Computed values

*Rh(C2H5)Cl2 + *H → *RhCl2 + *C2H6 on Rh(111) by harmonic transition-state theory on RPBE//rev-vdW-DF2 → log10(k_f/s⁻¹) at 200 °C, per site at unit coverages 6.1, log10(k_f/s⁻¹) at 300 °C, per site at unit coverages 7.4, log10(k_f/s⁻¹) at 400 °C, per site at unit coverages 8.3, log10 of the reverse rate constant in s⁻¹ at 300 °C, per site at unit coverages 3.7
2D NbOI2 (monolayer, NbOI2 prototype), at -2% strain along the metal-oxygen chain axis with the other axis held, in a form with no polar shift, on the polar form's lattice by r2SCAN (remark: not checked against measurements; it has no polar well) → E − E_polar 0.0 meV per 8-atom cell
amorphous In-Zn oxide (In:Zn = 1:2), O atom (bonded to 2 In and 2 Zn; 2.69 Å from the defect) at an O vacancy holding two H (charge 0; as two H on metals; the missing O was bonded to 4 In; nearest metals In at 2.3 Å, In at 2.6 Å, In at 2.6 Å, In at 2.8 Å and Zn at 3.0 Å) by HSE06 on r2SCAN geometries (remark: such values missed their lab check; a learned potential made the glass) → ¹⁷O C_Q 3.72 MHz
amorphous InGaZnO4 generated with a cooling rate of 3 K/ps, Zn atom (neighbours O at 1.93, 1.93, 2.04 and 2.05 Å; H at 1.74 Å; nearest metal In at 2.90 Å; 1.74 Å from the defect) at interstitial H (charge 0; as H on metal; nearest metals Zn at 1.7 Å, In at 2.4 Å, Ga at 2.5 Å, Ga at 2.6 Å and In at 3.0 Å) by LAK on r2SCAN geometries (remark: a learned potential made the glass; the isotropic part lacks core polarization; this form is never the stable one in HSE06) → isotropic HFCC of ⁶⁷Zn -67.9 MHz, ⁶⁷Zn hyperfine coupling A_xx (smallest-magnitude principal value) -47.7 MHz, principal ⁶⁷Zn hyperfine coupling constant of intermediate magnitude -71.5 MHz, largest-magnitude principal value of the ⁶⁷Zn hyperfine tensor -84.3 MHz
amorphous SiO2 slab bearing 4.1 OH per square nanometer of surface, band of the rock of CH3 bonded to N (the 3rd highest in wavenumber of 4 such; one mode per cell) at the reacting site after the step O-H* + O-Hf(C5H5)(NMe2)2* → (O)2Hf(C5H5)(NMe2)* + HNMe2 (earlier: HfCp(NMe2)3 binds at O-H and loses NMe2 as HNMe2), supercell cross-section 1.5 nm² by PBEsol (remark: such values missed their lab check in r2SCAN+rVV10; one small patch, and a learned potential made the glass; the product may have lower forms) → ω_harm 1060 cm-1
fully strained (unrelaxed in-plane) epitaxial Zr layer on V(100) by rev-vdW-DF2 (remark: the same calculation in r2SCAN+rVV10 missed its lab check on wetting) → per-atom energy of deposited monolayer 1 relative to the unstrained bulk metal (negative if the film wets the substrate) -0.42 eV, formation energy per atom of monolayer 2 relative to the unstrained bulk metal 0.29 eV, formation energy per atom of monolayer 3 relative to the unstrained bulk metal -0.12 eV, formation energy of the first monolayer per unit area, from the bulk metal and the bare substrate -0.75 J/m², E_b per atom at 1 ML vs. free atoms (positive = bound) 6.77 eV, subsurface burial energy of the first monolayer, per atom (negative if burial is favored) 1.27 eV
the reaction NiCl2* → NiCl* + Cl* on Ni/Si-terminated NiSi(111) by harmonic transition-state theory on r2SCAN+rVV10//rev-vdW-DF2 (remark: the same calculation in rev-vdW-DF2 missed its lab check on barriers; it probably has a faster way to split) → log10 of the rate constant of the forward reaction in s⁻¹ at 200 °C 9.9, log10 of the rate constant of the forward reaction in s⁻¹ at 300 °C 10.4, log10 of the rate constant of the forward reaction in s⁻¹ at 400 °C 10.7, log10 of the reverse rate constant in s⁻¹ at 300 °C, per site at unit coverages 3.5, reactive sticking coefficient at 300 °C (log10) 0.0
V_O–2F complex near the a-SiO2/a-InGaZnO4 interface in model 2, 6.6 Å into the a-InGaZnO4 from interface 1 by r2SCAN (remark: one site in one model; shallow levels aren't counted) → stable charge state across the a-InGaZnO4 band gap 0.00 e
(Mg, Hf)-codoped w-GaN with Mg on 8.33% and Hf on 8.33% of cation sites, film orientation (0001), +2% biaxial strain, single quasi-random Ga40Mg4Hf4N48 supercell, mono-domain by r2SCAN (remark: not checked against measurements) → piezoelectric constant e33 1.51 C/m², piezoelectric constant e31 -0.29 C/m², piezoelectric constant e15 -0.16 C/m², thin-film piezoelectric stress constant e31,f (clamped) -0.80 C/m²
(0001) face of bare cobalt, ordered monolayer of the amine C6H7N (R-NH2 → RNH2*, R = phenyl), 2-molecule cell, 3.81 molecules/nm² by BEEF-vdW on rev-vdW-DF2 geometries (remark: this kind of calculation missed its lab check; such changes were mostly too negative) → work-function modification Δϕ due to the coating -1.99 eV
baddeleyite-type HfO2, complex formed by an interstitial hydrogen atom and a lanthanum substitutional on hafnium, charge -1, spin 1/2, about C1 symmetry, nucleus: La with 7 O at 2.24 to 2.48 Å and 1 H at 2.83 Å, part of the defect, 3.51 Å from the atom with the most spin by DD-PBE0 on HSE06 geometries (remark: hardly checked against measurements for such a metal; this charge is never the stable one; the isotropic part lacks core polarization) → isotropic hyperfine constant a_iso of ¹³⁹La -2.16 MHz, anisotropic HF constant b of ¹³⁹La (defined by A∥ = a + 2b) 0.79 MHz
ferroelectric LiNbO3 [#161], ruthenium substitutional on niobium by DD-RSH-CAM (remark: less sure for a partly filled d or f shell) → (2+/3+) triple donor level above the valence band 1.22 eV, (2+/3+) triple donor level below the conduction band 5.08 eV, (1-/0) acceptor level above the valence band 3.48 eV, (1-/0) acceptor level below the conduction band 2.82 eV, (2-/1-) double acceptor level above the valence band 3.98 eV, (2-/1-) double acceptor level below the conduction band 2.31 eV
rearranged form of fluorinated wurtzite ZnO(10-10), with F, after adsorbing 4.5 HF per nm², removal of one surface atom as H2O(g), 1.34 nm² cell by RPBE//r2SCAN+rVV10 (remark: not checked against measurements; a rebuilt layer, which a real surface needn't reach; an upper bound) → lowest removal energy found among the sites, with any ligands supplied by the surface 0.63 eV
bare Ru(0001), N atom (bonded to H, and to 3 Ru of the surface) of intact adsorbed NH, coverage 0.99 per nm² by RPBE ΔSCF on r2SCAN+rVV10 geometries → N 1s BE (vs. E_F, one-point calibration to experiment) 397.72 eV
Si(100)-(2×1):H,NH2 (one of each per dimer, NH2 at the same end of every dimer in a row), band of the rock of CH3 bonded to Si (the 2nd highest in wavenumber of 3 such; 2 modes per cell) at the reacting site after the step N-H* + SiMe3(NMe2) → N-SiMe3* + HNMe2, supercell cross-section 1.2 nm² by PBEsol (remark: the product may have lower forms) → harmonic band position averaged over modes with intensities as weights 733 cm-1
first intermediate in the aqueous oxidation of the Ge-Si bond of GeH(SiH3)F-SiH3 (a cluster model of SiGe) by HO2⁻, 3 further explicit waters, etchant at 1 mol/L, multistep oxidation; at this point: adduct by ωB97M-V/SMD//B3LYP-D4 → Ge-Si Wiberg bond order (bond to the leaving group) 0.97, IAO partial charge of the central Ge 0.53 e, IAO atomic charge on the departing Si atom 0.43 e, Wiberg bond index of the newly formed Ge–O bond 0.23
t-Hf0.5Zr0.5O2:Mg (P42/nmc) with 9.38% Mg on the cation sublattice and 4.69% charge-compensating V_O on the O sublattice, fully relaxed, single Zr15Hf14Mg3O61 SQS by r2SCAN+rVV10 (remark: not checked against measurements) → isotropic aggregate bulk modulus, (K_V + K_R)/2 202 GPa, polycrystalline shear modulus in the Hill approximation 75 GPa
HfCl2(OAc) + Cl⁺ + 2e⁻ channel in the electron ionization of gas-phase HfCl3(OAc) by B2GP-PLYP-D3(BJ)//ωB97X-D3(BJ) (remark: not checked against measurements) → thermochemical onset at 0 K 18.15 eV
CH3C(CH)NC(CH3)(O)NC(CH2)CH2* dissociation into CH3C(CH)NC(CH3)O* and CH2C(CH2)N* on Cu(111) by harmonic transition-state theory on rev-vdW-DF2 (remark: this method missed its lab check on barriers) → log10 of the rate constant of the forward reaction in s⁻¹ at 200 °C 9.7, log10 of the rate constant of the forward reaction in s⁻¹ at 300 °C 10.4, log10 of the rate constant of the forward reaction in s⁻¹ at 400 °C 10.8, log10 of the reverse rate constant in s⁻¹ at 300 °C, per site at unit coverages 5.9
H-covered Si(001)-2×1, with one P atom just under the site, reaction H* + H* → H2(g) (recombinative desorption) at neighbouring atoms of two dimers in one row (Si-H and Si-H), 2.36 nm² cell by r2SCAN+rVV10 → E_ZPE(TS) − E_ZPE(initial state) -0.15 eV, zero-point correction to ΔE_rxn, to the separated products -0.16 eV
(Ca, Ti)-codoped w-GaN with Ca on 8.33% and Ti on 8.33% of cation sites, (0001) film, ε_xx = ε_yy = -2%, single SQS cell (Ga40Ca4Ti4N48) by LDA (remark: the same calculation in r2SCAN+rVV10 missed its lab check) → high-frequency relative permittivity ε_∞ perpendicular to c 6.06, ε_zz^∞ (z ∥ c) 6.45
amorphous mixed oxide of indium, gallium and zinc in the atomic proportions 3:1:1, O atom (neighbours Zn at 1.99 Å (which has 4 O), Zn at 2.08 Å (5 O), In at 2.17 Å (5 O), Zn at 2.22 Å (4 O); H at 1.99 Å; 1.99 Å from the defect) with the most spin in its sphere at interstitial H (charge 0; as H on metal; nearest metals In at 1.9 Å, Ga at 2.0 Å, Zn at 2.4 Å, In at 3.5 Å and Zn at 3.6 Å) by HSE06 on r2SCAN geometries (remark: a learned potential made the glass; the structure isn't a minimum in HSE06; this form is never the stable one in HSE06) → atomic s spin population ρ_s in the PAW sphere 0.009 electrons, p-electron spin moment of the atom within its PAW sphere 0.340 electrons
aqueous cleavage of the Si-O bond of Si(OH)3-OC2H5 (a cluster model of deposited SiO2) by acid hydrolysis with H3O⁺, associative pathway, 3 additional explicit waters, etchant concentration 1 mol/L by PBE0-D3(BJ)/SMD//B3LYP-D4 (remark: this method missed its lab check; the change with temperature is unreliable; probably too high, as the hydronium must stay beside the bond) → decadic logarithm of the Eyring–Polanyi rate per bond in s⁻¹ at 80 °C with etchant at 1 mol dm⁻³ 1.0, decadic logarithm of the Eyring–Polanyi rate per bond in s⁻¹ at 160 °C with etchant at 1 mol dm⁻³ 1.3
diamond-cubic Ge [#227], interstitial titanium atom, total magnetic moment 2 μB for q = +2 and 3 μB for q = +1 by HSE06 → mass-weighted displacement ΔQ between charge states +2 and +1 1.47 amu^½ Å, maximum atomic displacement between charge states +2 and +1 0.08 Å